Calculated properties

formula	space group	system	method	remark	result
HfTi2Se6	-	sheet, +2.4% uniaxial strain in its plane, at right angles to a shortest lattice vector	DFT-PBE	-	energy relative to the unstrained structure 3.209 meV atom⁻¹; uniaxial stress as force per unit width (positive for tension) 1.288 N/m
Sn	No. 74	biaxially strained by -4.5% in the (001) plane, cell otherwise fixed	DFT-PBEsol	doubtful	energy relative to the unstrained structure 59.22 meV atom⁻¹
tetragonal SiS2	-	-1.5% (001) biaxial strain	PBE+D3(BJ)	-	energy relative to the unstrained structure 0.718 meV atom⁻¹; average of the two in-plane principal stresses (tension taken as positive) -0.371 GPa
Sr2Cu3O5	No. 71	-3% (100) biaxial strain	PET-OMAD-S (machine-learned potential)	-	energy relative to the unstrained structure 22.94 meV atom⁻¹; average of the two in-plane principal stresses (tension taken as positive) -10.53 GPa
14H-SiC	P3m1	-0.8% uniaxial strain along [11-20]	PET-MAD-S 1.6 (machine-learned potential)	-	energy relative to the unstrained structure 0.917 meV atom⁻¹; uniaxial tensile stress (negative in compression) -3.518 GPa
Sn2Si3	Cm	-1% biaxial strain in the (001) plane	DFT (LDA)	-	energy relative to the unstrained structure 1.979 meV atom⁻¹; average of the two in-plane principal stresses (tension taken as positive) -1.288 GPa
ZnGa2O4 spinel	-	uniaxial strain ε = +3.6% along [111]	GFN1-xTB (tight binding)	-	energy relative to the unstrained structure 5.599 meV atom⁻¹; uniaxial tensile stress (negative in compression) 4.168 GPa
AlPN2	-	two-dimensional (2D) nanosheet, isotropic in-plane strain of +0.8%	PBE+D4	-	energy relative to the unstrained structure 2.126 meV atom⁻¹; average in-plane stress (tensile positive) 2.433 N/m
ordered Cu3Sn0.5Si0.5	No. 25	uniaxial strain ε = +2.4% along [010]	PET-OMAD-S (machine-learned potential)	-	energy relative to the unstrained structure 1.280 meV atom⁻¹; uniaxial tensile stress (negative in compression) 1.289 GPa
WMo2N3	C2/m	+3% biaxial strain in the (001) plane, other dimensions held	PET-MAD-S 1.6 (machine-learned potential)	-	energy relative to the unstrained structure 36.74 meV atom⁻¹; average of the two in-plane principal stresses (tension taken as positive) 18.67 GPa
Ba2ZrTe4	I4/mmm	-1.6% biaxial strain in the (001) plane	DFT-PBEsol	-	energy relative to the unstrained structure 5.518 meV atom⁻¹; average of the two in-plane principal stresses (tension taken as positive) -1.433 GPa
SnGeO4	Cmmm	+1.5% biaxial strain in the (010) plane	DFT-PBE	-	energy relative to the unstrained structure 7.962 meV atom⁻¹; average of the two in-plane principal stresses (tension taken as positive) 7.797 GPa
ordered ZnS0.75Se0.25	No. 156	+0.5% (0001) biaxial strain	PET-OMAD-S (machine-learned potential)	-	energy relative to the unstrained structure 0.455 meV atom⁻¹; average of the two in-plane principal stresses (tension taken as positive) 0.725 GPa
ordered Ge0.75Si0.25	No. 31	uniaxial strain ε = -0.75% along [001]	GFN1-xTB (tight binding)	-	energy relative to the unstrained structure 0.407 meV atom⁻¹; uniaxial tensile stress (negative in compression) -0.742 GPa
ordered In0.25Sc0.75N	No. 25	+2% (001) biaxial strain	MACE-MPA-0+D3(BJ) (machine-learned potential)	-	energy relative to the unstrained structure 7.075 meV atom⁻¹; average of the two in-plane principal stresses (tension taken as positive) 4.073 GPa
TiTaRuCu	No. 216	biaxially strained by -2.4% in the (001) plane, cell otherwise fixed	PET-OMAD-S (machine-learned potential)	-	energy relative to the unstrained structure 20.49 meV atom⁻¹; average of the two in-plane principal stresses (tension taken as positive) -9.822 GPa
Mo3P	No. 121	uniaxial strain ε = -0.75% along [001]	r²SCAN+D3(BJ)-ATM	doubtful: it includes the strain energy of another functional's geometry	energy relative to the unstrained structure 1.189 meV atom⁻¹
W2MoSi6	C222	+2.25% shear strain between [100] and [001]	DFT-PBE	-	energy relative to the unstrained structure 3.013 meV atom⁻¹; σ_shear 3.157 GPa
ScHfFe4	F-43m	+1.5% biaxial strain in the (110) plane	PET-OMat-S (machine-learned potential)	-	energy relative to the unstrained structure 4.585 meV atom⁻¹; average of the two in-plane principal stresses (tension taken as positive) 3.538 GPa
Zr2Al3C4	No. 194	uniaxial strain ε = +2% along [11-20]	MACE-MPA-0 (machine-learned potential)	-	energy relative to the unstrained structure 4.854 meV atom⁻¹; uniaxial tensile stress (negative in compression) 6.283 GPa
Sc5Al2N7	No. 166	uniaxial strain ε = +3% along [11-20]	DFT-PBE	-	energy relative to the unstrained structure 9.668 meV atom⁻¹; uniaxial tensile stress (negative in compression) 9.675 GPa
GdGa3O6	No. 8	+1.2% (001) biaxial strain	MACE-MPA-0+D3(BJ) (machine-learned potential)	-	energy relative to the unstrained structure 2.547 meV atom⁻¹; average of the two in-plane principal stresses (tension taken as positive) 2.745 GPa
AgAl	No. 59	+1.2% (010) biaxial strain	DFT-PBEsol	doubtful: it includes the strain energy of another functional's geometry	energy relative to the unstrained structure 5.715 meV atom⁻¹
ordered Mg1.5Zn0.5SnO4	No. 166	uniaxial strain ε = +0.8% along [0001]	DFT-PBEsol	-	energy relative to the unstrained structure 0.453 meV atom⁻¹; uniaxial tensile stress (negative in compression) 1.804 GPa